First-principles data

Compound & Symmetry & System & Method & Midgap formation energy [eV] \\
\hline
ZnGeAsP & Cc, no. 9 & antisite P on the As sublattice (P$_\text{As}$), growth conditions most conducive to defect formation & r2SCAN with HSE06 band edges & 0.01 \\